DFT results

Al4P3As (P-4m2), under uniaxial strain of +1.6% in the [100] direction, other dimensions fixed
functional: revTPSS
strain energy Es: 2.499 meV per atom
σ (uniaxial, tension positive): 2.369 GPa

ZnLa2Ca (P4/mmm), (100) in-plane biaxial strain of +0.8%
functional: PBEsol+D3(BJ)
calculated bandgap energy: 0.00 eV

LiTlZrF6 (P312), +3% biaxial strain in the (0001) plane
functional: DFT (PBEsol)
static dielectric constant: 10.9

Al2NiCo2 (R3m)
functional: r2SCAN meta-GGA
net magnetic moment μ: 0.53 Bohr magnetons per atom

AlSc6N7 (Immm), (001) in-plane biaxial strain of +1.6%
functional: HSE06 hybrid DFT
calculated lowest direct band-gap energy E_dir: 1.518 eV
strain energy Es: 8.782 meV per atom
half-trace of the in-plane stress tensor (compression negative): 7.874 GPa

PdCeSb (P63/mmc)
functional: HSE06 hybrid DFT
E_form: -1.61 eV/atom

AgCuZnSiSe4 (I-4)
functional: HSE12
remark: without LO-TO splitting
highest Γ-point phonon frequency: 423 cm^-1

geikielite (MgTiO3) (R-3), +2% biaxial strain in the (11-20) plane
functional: PBEsol+DMFT
largest local d moment surviving at long times in the paramagnet: 0.019 μB
largest unscreened (instantaneous) d-shell local moment: 1.168 μB

BeZnSn2As4 (I-4)
functional: DFT (PBEsol)
remark: doubtful
average lattice thermal conductivity at 300 K: 15.67 W/(m·K)
κ_lat ⊥ c at 300 K: 16.01 W/(m·K)
c-axis component of the lattice thermal conductivity tensor at 300 K: 15.00 W/(m·K)
average κL at 300 K (isotopically pure): 16.39 W/(m·K)

RbNaTe (P-62m)
functional: MACE-MPA-0 (machine-learned potential)
remark: without LO-TO splitting
highest Γ-point phonon frequency: 116 cm^-1

9R perovskite barium metasilicate, (11-20) in-plane biaxial strain of +2.4%
functional: DFT (PBEsol)
V/N: 12.1 Å³/atom

RbLi2PSe2S2 (Fmm2)
functional: r2SCAN meta-GGA
average ε∞: 4.098
mean long-wavelength refractive index: 2.025

BiIn2SbS2 (Cm), under uniaxial strain of -3% in the [010] direction, other dimensions fixed
functional: HSE06+D3(BJ)
calculated bandgap energy: 1.08 eV

Al4Ag (I4/mmm)
functional: DFT (PBEsol)
remark: doubtful
electronic density of states near the Fermi level (within about 0.2 eV): 0.328 states/eV per atom

In4Rb (I4/mmm)
functional: r2SCAN meta-GGA
lowest ω_opt(Γ) (< 0 if imaginary): 40.58 cm^-1
phonon contribution to the basal-plane electrical resistivity at 300 K: 17.31 μΩ cm
phonon-limited electrical resistivity ρc at 300 K: 60.69 μΩ cm
electron-phonon coupling constant λ: 0.400
electron MFP at 300 K: 10.46 nm

In2AgCuS4 (I-4)
functional: DFT (PBEsol)
V/N: 22.2 Å³/atom